DFT results

ordered Sn$_{0.5}$Ge$_{0.5}$(0001) surface in R-3m, H-terminated 7.1 Å slab by GGA-PBEsol → valence band maximum below the vacuum level 4.6 eV
3R-AgInO$_2$(11-20) surface, 9.8 Å thick film by HSEsol → valence band maximum below the vacuum level 5.8 eV